Computed values

SrBe$_{2}$P$_{2}$ (#139) by DFT-LDA → electron effective mass 0.39 m_e